crystal  system  method  remark  result
La dopant on the Hf site at the 180° (100) domain wall in orthorhombic Pca2_1 Hf0.5Zr0.5O2  with the tetragonal pattern reversed and the polar layers in register, cations ordered in planes that alternate along c, charge -1, defect at (0, 0, 0) of the non-polar parent's cell, one defect per 51 Å² of wall  HSE06 on r2SCAN+rVV10 geometries  not checked against measurements; the wall slides freely from some places; uncorrected for its images' field, which can attract the wall  trapping energy of the defect at the domain wall, positive if attractive 0.378 eV
Sc_Al–O_N complex at the 180° domain wall lying in the (21-30) plane of wurtzite AlN  IDB* model, kink interval 2½ cells, step mechanism: kink motion, charge: +1, sites: (0.333, 0.667, 0) and (-0.333, 0.333, 0) in nonpolar parent cell coordinates, wall area per defect: 82 Å²  HSE06 on r2SCAN+rVV10 geometries  not checked against measurements; uncorrected for its images' field, which can attract the wall  trapping energy of the defect at the domain wall, positive if attractive 0.187 eV; absolute value of the defect energy difference between the two domains 0.000 eV
Al on the Hf sublattice paired with a missing O atom at the 180° ferroelectric domain wall on (010) in polar orthorhombic (Pca2₁) Hf0.5Zr0.5O2  tetragonal distortion pattern retained, polar layers in registry, alternating cation planes along [001], q = +1, defect pair at fractional coordinates (0, 0, 0) and (-0.25, -0.25, 0.25) of the nonpolar parent, 3-coordinate O site, 53 Å² of wall per pair  r2SCAN+rVV10  not checked against measurements; the wall slides freely from some places; uncorrected for its images' field, which can attract the wall  trapping energy of the defect at the domain wall, positive if attractive 1.150 eV
Ce dopant on the Hf site at the 180° (100) domain wall in orthorhombic Pca2_1 HfO2  unflipped tetragonal distortion, zero polar-layer shift across the wall, q = 0, defect at x = 0, y = 0, z = 0 of the nonpolar parent cell, areal density 1/(51 Å²) on the wall  HSE06 on r2SCAN+rVV10 geometries  not checked against measurements; the fixed cell favours places midway through a step  trapping energy of the defect at the domain wall, positive if attractive 0.090 eV
Ge in place of Zr at the 180° domain wall on (010) in polar orthorhombic (Pca21) ZrO2  with the tetragonal pattern reversed and the polar layers in register, which is locally Pbca, charge 0, defect at (0, 0, 0) of the non-polar parent's cell, one defect per 54 Å² of wall  r2SCAN+rVV10  not checked against measurements  trapping energy of the defect at the domain wall, positive if attractive -0.002 eV; absolute value of the defect energy difference between the two domains 0.001 eV
Al replacing Ga at the 180° (10-10) DW in wurtzite-phase GaN  zigzag inversion domain wall IDB*, defect charge 0, one defect in every 99 Å² of wall plane  LDA on r2SCAN+rVV10 geometries  not checked against measurements  trapping energy of the defect at the domain wall, positive if attractive 0.053 eV; absolute value of the defect energy difference between the two domains 0.000 eV
Si replacing Al at the 180° (10-10) DW in wurtzite-phase AlN  zigzag inversion domain wall IDB*, defect charge +1, one defect in every 185 Å² of wall plane  HSE06 on r2SCAN+rVV10 geometries  not checked against measurements; uncorrected for its images' field, which can attract the wall  trapping energy of the defect at the domain wall, positive if attractive 0.097 eV; absolute value of the defect energy difference between the two domains 0.000 eV
Li replacing Zn at the 180° (11-20) DW in wurtzite-phase ZnO  armchair inversion domain boundary, charge state -1, one defect per 116 Å² of wall area  r2SCAN on r2SCAN+rVV10 geometries  not checked against measurements; uncorrected for its images' field, which can attract the wall  trapping energy of the defect at the domain wall, positive if attractive 0.022 eV; absolute value of the defect energy difference between the two domains 0.000 eV
wurtzite AlN with a V_Al–O_N pair at the 180° (10-10) domain boundary  {10-10} inversion domain boundary, IDB* structure, charge state q = -2, defect at (0.333, 0.667, 0) and (-0.333, 0.333, 0) in fractions of the nonpolar parent cell, defect coverage one per 93 Å²  r2SCAN on r2SCAN+rVV10 geometries  not checked against measurements; uncorrected for its images' field, which can attract the wall  trapping energy of the defect at the domain wall, positive if attractive 0.620 eV; absolute value of the defect energy difference between the two domains 0.000 eV
Sc in place of Al paired with a vacancy of N at the 180° domain wall on (10-10) in wurtzite AlN  the zigzag inversion boundary IDB*, charge +1, defect at (0.333, 0.667, 0) and (-0.333, 0.333, 0) of the non-polar parent's cell, one defect per 93 Å² of wall  PBEsol on r2SCAN+rVV10 geometries  not checked against measurements; uncorrected for its images' field, which can attract the wall  trapping energy of the defect at the domain wall, positive if attractive 0.300 eV; absolute value of the defect energy difference between the two domains 0.000 eV
a vacancy of O at the 180° domain wall on (010) in polar orthorhombic (Pca21) Hf0.5Zr0.5O2  with the tetragonal pattern reversed and the polar layers in register, which is locally Pbca, cations ordered in planes that alternate along c, charge +1, defect at (0.25, 0.75, 0.25) of the non-polar parent's cell, 3-fold O site, one defect per 53 Å² of wall  PBEsol on r2SCAN+rVV10 geometries  not checked against measurements; uncorrected for its images' field, which can attract the wall  trapping energy of the defect at the domain wall, positive if attractive 0.003 eV; absolute value of the defect energy difference between the two domains 0.000 eV
Ba in place of Pb at the 180° domain wall on (100) in tetragonal PbTiO3  with a and b clamped to SrTiO3, charge 0, defect at (0, 0, 0) of the non-polar parent's cell, one defect per 65 Å² of wall  LDA on r2SCAN+rVV10 geometries  not checked against measurements  trapping energy of the defect at the domain wall, positive if attractive 0.158 eV; absolute value of the defect energy difference between the two domains 0.002 eV
tin substituted for niobium at the 180° domain wall on the (11-20) plane of LiNbO3 (space group R3c)  Y-type wall, q = -1, defect at (0, 0, 0) in the rhombohedral cell of the paraelectric parent, 82 Å² of wall per defect  r2SCAN on r2SCAN+rVV10 geometries  not checked against measurements; uncorrected for its images' field, which can attract the wall  trapping energy of the defect at the domain wall, positive if attractive 0.146 eV; absolute value of the defect energy difference between the two domains 0.000 eV
ytterbium substituted for lithium at the 180° domain wall on the (11-20) plane of LiNbO3 (space group R3c)  Y-type wall, q = +2, defect at (0.25, 0.25, 0.25) in the rhombohedral cell of the paraelectric parent, 82 Å² of wall per defect  r2SCAN on r2SCAN+rVV10 geometries  not checked against measurements; uncorrected for its images' field, which can attract the wall  trapping energy of the defect at the domain wall, positive if attractive 0.024 eV; absolute value of the defect energy difference between the two domains 0.001 eV
vacant O site at the 180° domain wall lying in the (010) plane of the polar o-phase (Pca2₁) of HfO2  defect of charge +1 at the 3-coordinated O site (0.25, 0.75, 0.25) in paraelectric parent coordinates, one per 53 Å² of wall, tetragonal pattern unreversed, polar layers unshifted  r2SCAN on r2SCAN+rVV10 geometries  not checked against measurements; a lower form on the path isn't counted; uncorrected for its images' field, which can attract the wall  trapping energy of the defect at the domain wall, positive if attractive 0.074 eV
In in place of Ga at the 180° domain wall on (21-30) in wurtzite GaN  an IDB* with a kink every 2½ cells, whose step moves those kinks, charge 0, one defect per 87 Å² of wall  PBEsol on r2SCAN+rVV10 geometries  not checked against measurements  trapping energy of the defect at the domain wall, positive if attractive 0.015 eV; absolute value of the defect energy difference between the two domains 0.000 eV
Sc on the Hf sublattice paired with a missing O atom at the 180° ferroelectric domain wall on (010) in polar orthorhombic (Pca2₁) Hf0.5Zr0.5O2  with the tetragonal pattern reversed and the polar layers in register, which is locally Pbca, cations ordered in planes that alternate along c, charge +1, defect at (0, 0, 0) and (0.25, -0.25, 0.25) of the non-polar parent's cell, 3-fold O site, one defect per 53 Å² of wall  r2SCAN on r2SCAN+rVV10 geometries  not checked against measurements; uncorrected for its images' field, which can attract the wall  trapping energy of the defect at the domain wall, positive if attractive 0.006 eV; absolute value of the defect energy difference between the two domains 0.000 eV
wurtzite GaN with a V_Ga–O_N pair at the 180° (21-30) domain boundary  IDB* model, kink interval 2½ cells, step mechanism: kink motion, charge: -2, sites: (0.333, 0.667, 0) and (-0.333, 0.333, 0) in nonpolar parent cell coordinates, wall area per defect: 87 Å²  r2SCAN on r2SCAN+rVV10 geometries  not checked against measurements; uncorrected for its images' field, which can attract the wall  trapping energy of the defect at the domain wall, positive if attractive 0.583 eV; absolute value of the defect energy difference between the two domains 0.000 eV
Sr in place of Pb at the 180° domain wall on (100) in tetragonal PbTiO3  with a and b clamped to SrTiO3, charge 0, defect at (0, 0, 0) of the non-polar parent's cell, one defect per 65 Å² of wall  HSE06 on r2SCAN+rVV10 geometries  not checked against measurements  trapping energy of the defect at the domain wall, positive if attractive 0.134 eV; absolute value of the defect energy difference between the two domains 0.001 eV
La dopant on the Zr site at the 180° (100) domain wall in orthorhombic Pca2_1 ZrO2  with the tetragonal pattern reversed and the polar layers in register, charge -1, defect at (0, 0, 0) of the non-polar parent's cell, one defect per 51 Å² of wall  r2SCAN+rVV10  not checked against measurements; uncorrected for its images' field, which can attract the wall  trapping energy of the defect at the domain wall, positive if attractive 0.368 eV; absolute value of the defect energy difference between the two domains 0.001 eV
N dopant on the O site at the 180° (100) domain wall in orthorhombic Pca2_1 Hf0.5Zr0.5O2  tetragonal pattern maintained, in-register polar layers, cation planes alternating along the c axis, defect charge -1, position (0.25, 0.25, 0.25) in nonpolar parent coordinates, O site with CN = 4, DW area per defect 51 Å²  r2SCAN+rVV10  not checked against measurements; the fixed cell favours places midway through a step; uncorrected for its images' field, which can attract the wall  trapping energy of the defect at the domain wall, positive if attractive -0.018 eV
Mg_Al–O_N complex at the 180° domain wall lying in the (10-10) plane of wurtzite AlN  {10-10} inversion domain boundary, IDB* structure, charge state q = 0, defect at (0.333, 0.667, 0) and (-0.333, 0.333, 0) in fractions of the nonpolar parent cell, defect coverage one per 93 Å²  r2SCAN+rVV10  not checked against measurements  trapping energy of the defect at the domain wall, positive if attractive 0.208 eV; absolute value of the defect energy difference between the two domains 0.000 eV
Gd dopant on the Hf site at the 180° (110) domain wall in orthorhombic Pca2_1 Hf0.5Zr0.5O2  with the tetragonal pattern reversed and the polar layers in register, cations ordered in planes that alternate along c, charge -1, defect at (0.5, 0.5, 0) of the non-polar parent's cell, one defect per 74 Å² of wall  HSE06 on r2SCAN+rVV10 geometries  not checked against measurements; uncorrected for its images' field, which can attract the wall  trapping energy of the defect at the domain wall, positive if attractive 0.149 eV; absolute value of the defect energy difference between the two domains 0.001 eV
Y in place of Hf paired with a vacancy of O at the 180° domain wall on (100) in polar orthorhombic (Pca21) Hf0.5Zr0.5O2  with the tetragonal pattern kept and the polar layers in register, cations ordered in planes that alternate along c, charge +1, defect at (0, 0, 0) and (0.25, -0.25, -0.25) of the non-polar parent's cell, 3-fold O site, one defect per 51 Å² of wall  PBEsol on r2SCAN+rVV10 geometries  not checked against measurements; the wall slides freely from some places; the fixed cell favours places midway through a step; the wall is held partway through a step, so it depends on the defects' spacing; uncorrected for its images' field, which can attract the wall  trapping energy of the defect at the domain wall, positive if attractive 0.530 eV
Si dopant on the Zr site at the 180° (100) domain wall in orthorhombic Pca2_1 ZrO2  with the tetragonal pattern reversed and the polar layers in register, charge 0, defect at (0, 0, 0) of the non-polar parent's cell, one defect per 51 Å² of wall  HSE06 on r2SCAN+rVV10 geometries  not checked against measurements; the defect partly reverses its neighbours; the two domains differ here, though by symmetry they shouldn't; the wall slides freely from some places  trapping energy of the defect at the domain wall, positive if attractive -0.065 eV
Si dopant on the Hf site at the 180° (010) domain wall in orthorhombic Pca2_1 HfO2  with the tetragonal pattern reversed and the polar layers in register, which is locally Pbca, at +1% biaxial strain across the polar axis, charge 0, defect at (0, 0, 0) of the non-polar parent's cell, one defect per 53 Å² of wall  r2SCAN+rVV10  not checked against measurements  trapping energy of the defect at the domain wall, positive if attractive -0.004 eV; absolute value of the defect energy difference between the two domains 0.000 eV
Hf in place of Al at the 180° domain wall on (21-30) in wurtzite AlN  an IDB* with a kink every 2½ cells, whose step moves those kinks, at -2% biaxial strain across the polar axis, charge +1, one defect per 81 Å² of wall  r2SCAN+rVV10  not checked against measurements; uncorrected for its images' field, which can attract the wall  trapping energy of the defect at the domain wall, positive if attractive 0.014 eV; absolute value of the defect energy difference between the two domains 0.000 eV
Cr replacing Ga at the 180° (10-10) DW in wurtzite-phase GaN  zigzag inversion domain wall IDB*, defect charge 0, one defect in every 99 Å² of wall plane  r2SCAN on r2SCAN+rVV10 geometries  not checked against measurements  trapping energy of the defect at the domain wall, positive if attractive 0.263 eV; absolute value of the defect energy difference between the two domains 0.000 eV
tetragonal PbTiO3 with Al replacing Ti at the 180° domain wall on (100)  a and b fixed to the SrTiO3 lattice, q = -1, defect site (0.5, 0.5, 0.5) in the paraelectric reference cell, 65 Å² of wall per defect  PBEsol on r2SCAN+rVV10 geometries  not checked against measurements; uncorrected for its images' field, which can attract the wall  trapping energy of the defect at the domain wall, positive if attractive 0.121 eV; absolute value of the defect energy difference between the two domains 0.001 eV
pair of Mg and Hf atoms, each substituting for Ga, at the 180° domain wall on the (10-10) plane of wurtzite GaN  {10-10} inversion domain boundary, IDB* structure, charge state q = 0, defect at (0.333, 0.667, 0) and (-0.333, 0.333, -0.5) in fractions of the nonpolar parent cell, defect coverage one per 99 Å²  LDA on r2SCAN+rVV10 geometries  not checked against measurements; a deeper place may be missing  trapping energy of the defect at the domain wall, positive if attractive 0.104 eV
Si_Al–C_N complex at the 180° domain wall lying in the (10-10) plane of wurtzite AlN  {10-10} inversion domain boundary, IDB* structure, charge state q = 0, defect at (0.333, 0.667, 0) and (0.333, 0.667, -0.5) in fractions of the nonpolar parent cell, defect coverage one per 93 Å²  r2SCAN on r2SCAN+rVV10 geometries  not checked against measurements  trapping energy of the defect at the domain wall, positive if attractive 0.128 eV; absolute value of the defect energy difference between the two domains 0.757 eV
tetragonal BaTiO3 with Na replacing Ba at the 180° domain wall on (100)  a and b fixed to the SrTiO3 lattice, q = -1, defect site (0, 0, 0) in the paraelectric reference cell, 65 Å² of wall per defect  PBEsol on r2SCAN+rVV10 geometries  not checked against measurements; the defect partly reverses its neighbours; uncorrected for its images' field, which can attract the wall  trapping energy of the defect at the domain wall, positive if attractive 0.000 eV; absolute value of the defect energy difference between the two domains 0.000 eV